Calculated properties

At the HSE06 level, the (100) surface of FeRh2Co (I-4m2) (5.5 Å film) shows a density of states within about 0.2 eV of the Fermi energy of 0.429 states/eV per atom, a near-E$_{F}$ spin polarization of -43.78 % and a maximum spin magnetic moment on a single atom of 3.555 Bohr magnetons. At the r²SCAN level, CeTiGe(100) (P4/nmm, tetragonal) (4.0 Å film) (remark: doubtful: the cell isn't fully relaxed) shows a density of states within about 0.2 eV of the Fermi energy of 0.857 states/eV per atom, a near-E$_{F}$ spin polarization of -7.97 % and a maximum spin magnetic moment on a single atom of 1.115 Bohr magnetons. According to PBEsol, a (110) film of Y4RuCu3 (about 7 Å thick) has a density of states within about 0.2 eV of the Fermi energy of 0.814 states/eV per atom. At the N12 level, CaPt$_{2}$AlSi(100) (P4/nmm, tetragonal) (16.5 Å film) shows a density of states within about 0.2 eV of the Fermi energy of 0.511 states/eV per atom. At the PBEsol level, EuPtGe(001) (P2$_{1}$3, cubic) (9.7 Å film) shows a density of states within about 0.2 eV of the Fermi energy of 2.213 states/eV per atom, a near-E$_{F}$ spin polarization of 79.36 % and a maximum spin magnetic moment on a single atom of 6.799 Bohr magnetons. According to r2SCAN+SOC, Ta$_{2}$WMo$_{2}$ (Fmm2, orthorhombic) has a density of states within about 0.2 eV of the Fermi energy of 0.563 states/eV per atom. At the GAM level, CoVS$_{3}$(100) (P2$_{1}$/m, monoclinic) (17.5 Å film) (remark: doubtful: the average over energy may be far from the value at the Fermi level itself, and can even change the other way) shows a density of states within about 0.2 eV of the Fermi energy of 0.685 states/eV per atom. At the r2SCAN+SOC level, the (11-20) surface of Ti2PtAgAl2 (P-6m2) (6.6 Å film) shows a density of states within about 0.2 eV of the Fermi energy of 0.936 states/eV per atom. According to GAM, Sc$_{5}$RhGa$_{4}$(101) (P4/mmm, tetragonal) (12.9 Å film) (remark: doubtful) has a density of states within about 0.2 eV of the Fermi energy of 0.591 states/eV per atom. According to PBEsol, Cu$_{2}$GeSeTe$_{2}$(100) (Imm2, orthorhombic) (8.5 Å film) (remark: doubtful: this method may have relaxed the cell to another structure than the given one) has a density of states within about 0.2 eV of the Fermi energy of 0.553 states/eV per atom. At the r²SCAN level, Co$_{3}$Ga (I4/mmm, tetragonal) shows a density of states within about 0.2 eV of the Fermi energy of 0.595 states/eV per atom, an average v$_{F}$ of 3.943 10⁵ m/s, a near-E$_{F}$ spin polarization of -43.68 % and a maximum spin magnetic moment on a single atom of 1.774 Bohr magnetons. At the HSE06 level, the (100) surface of TaRuRhGe (I-4m2) (4.0 Å film) shows a density of states within about 0.2 eV of the Fermi energy of 0.443 states/eV per atom. According to PBEsol, the (110) surface of TiVO3 (P21/m) (9.8 Å film) has a density of states within about 0.2 eV of the Fermi energy of 0.437 states/eV per atom, a near-E$_{F}$ spin polarization of 40.36 % and a maximum spin magnetic moment on a single atom of 1.660 Bohr magnetons. At the r2SCAN+rVV10 level, delta-Pd$_{2}$Al$_{3}$(10$\bar{1}$0) (18.2 Å film) shows a density of states within about 0.2 eV of the Fermi energy of 0.263 states/eV per atom. At the HSE06 level, Rh$_{2}$CoAl (Fm$\bar{3}$m, cubic) shows a density of states within about 0.2 eV of the Fermi energy of 0.288 states/eV per atom, a near-E$_{F}$ spin polarization of 9.14 % and a maximum spin magnetic moment on a single atom of 2.359 Bohr magnetons. According to LDA, a (001)-cut slab of Fe$_{2}$Pt (about 11 Å thick) has a density of states within about 0.2 eV of the Fermi energy of 1.123 states/eV per atom, a near-E$_{F}$ spin polarization of -41.77 % and a maximum spin magnetic moment on a single atom of 2.959 Bohr magnetons.